First-principles data

1. V2Rh9Al (P4/mmm), In_Al, 1 out of 4: HSE06 substitutional energy 1.39 eV
2. BaAu2Ga2 (I4/mmm), Pd_Au, 1 out of 10: r2SCAN+SOC (remark: doubtful: it includes the strain energy of another functional's geometry) substitutional energy -0.04 eV
3. L10 NbIr, Lu_Nb, 1 out of 16: r2SCAN+SOC (remark: doubtful) substitutional energy 0.12 eV
4. SrLa2HfO6 (R3), P_O (next to 1 Hf, 2 La and 1 Sr), 1 out of 18: r2SCAN+D3(BJ)-ATM (remark: doubtful: it includes the strain energy of another functional's geometry) substitutional energy 6.56 eV